First-principles data

1. tetragonal BaSrZr2O6 (space group P4/mmm), (1+1) SL: HSE calculated Eg 4.7 eV
2. monoclinic ZrTaGe2Si2 (space group C2), (1+1) SL: GGA-PBEsol average DOS within approximately ±0.4 eV of the Fermi level 0.285 states/eV per atom
3. tetragonal Ba2CuO2Te (space group P4/mmm): GGA-PBE unit-cell edge length a 4.149 Å, unit cell dimension c 7.990 Å, calculated density 6.011 g/cm^3, mean nearest-neighbour (NN) spacing 2.564 Å, average distance d_avg from Ba to the 4 nearest atoms 2.752 Å
4. indium(II) telluride (InTe), atomically thin sheet, 2L, θ = 180°, Te atop Te: HSE calculated Eg 1.9 eV